{"compound": "In3BiTe4", "space_group": "I4/mmm", "system": "point defect Bi_{Te}^{×} (next to 1 Bi and 5 In), supercell size: 32 atoms", "method": "SG4", "electronic density of states near the Fermi level (within about 0.4 eV) [states/eV per atom]": 0.468}
{"compound": "6R-calcium disilicide", "space_group": "R-3m", "method": "DFT-LDA", "electronic density of states near the Fermi level (within about 0.4 eV) [states/eV per atom]": 0.200}
{"compound": "TiRh2Al8", "space_group": "Immm", "system": "point defect V_{Rh}^{×}, supercell size: 33 atoms", "method": "DFT (PBEsol)", "electronic density of states near the Fermi level (within about 0.4 eV) [states/eV per atom]": 0.360}
{"compound": "Ta4Nb3V", "space_group": "P4/mmm", "system": "point defect Mo_{Nb} (14-fold site), 1 out of 12", "method": "HSE06 hybrid DFT", "electronic density of states near the Fermi level (within about 0.4 eV) [states/eV per atom]": 1.128}
{"compound": "Mg2YSnN", "space_group": "P4/mmm", "system": "point defect Sn_{Mg}^{×}, supercell size: 30 atoms", "method": "r2SCAN+SOC", "electronic density of states near the Fermi level (within about 0.4 eV) [states/eV per atom]": 0.116}
{"compound": "1T-niobium ditelluride", "space_group": "P-3m1", "system": "point defect Zr_{Nb}, 1 out of 9", "method": "r2SCAN+SOC", "electronic density of states near the Fermi level (within about 0.4 eV) [states/eV per atom]": 0.586}
{"compound": "TiNbSi2As2", "space_group": "P4mm", "system": "V substituting for Ti, 1 in 4", "method": "OFR2", "electronic density of states near the Fermi level (within about 0.4 eV) [states/eV per atom]": 0.298}
{"compound": "Y2Ni4CuAs3", "space_group": "P-4m2", "method": "HISS", "electronic density of states near the Fermi level (within about 0.4 eV) [states/eV per atom]": 0.305}
{"compound": "TiCoSi", "space_group": "P-62m", "method": "mBEEF", "electronic density of states near the Fermi level (within about 0.4 eV) [states/eV per atom]": 0.620}
{"compound": "ScHfN", "space_group": "P3m1", "system": "point defect Hf_{Sc}^{×}, supercell size: 27 atoms", "method": "HSE06 hybrid DFT", "electronic density of states near the Fermi level (within about 0.4 eV) [states/eV per atom]": 0.514}
{"compound": "ZrPtIn5", "space_group": "P4/mmm", "system": "point defect Ag_{In} (11-fold site), 1 out of 20", "method": "rMS-RPBEl", "electronic density of states near the Fermi level (within about 0.4 eV) [states/eV per atom]": 0.407}
{"compound": "Rh3Al2Pt22", "space_group": "Fmm2", "system": "middle pair", "method": "optPBE-vdW", "electronic density of states near the Fermi level (within about 0.4 eV) [states/eV per atom]": 1.166}
{"compound": "Zr5Fe2Pd", "space_group": "I4/mcm", "method": "MS-B86bl", "electronic density of states near the Fermi level (within about 0.4 eV) [states/eV per atom]": 0.925}
{"compound": "MoPd3", "space_group": "I4/mmm", "system": "neutral Mo-on-Pd antisite (site 2 of 2), 36-atom cell", "method": "DFT-LDA", "electronic density of states near the Fermi level (within about 0.4 eV) [states/eV per atom]": 0.854}
{"compound": "LaCu2O4", "space_group": "I4_1/a", "system": "point defect V_{O}^{×}, supercell size: 28 atoms", "method": "r2SCAN meta-GGA", "electronic density of states near the Fermi level (within about 0.4 eV) [states/eV per atom]": 0.228, "degree of spin polarisation around EF [%]": 44.20, "net spin magnetisation per cell [μ_B]": 4, "largest on-site spin moment [μ_B]": 0.508}
{"compound": "La2PdCu3Al4", "space_group": "P-4m2", "method": "r2SCAN+SOC", "electronic density of states near the Fermi level (within about 0.4 eV) [states/eV per atom]": 0.614}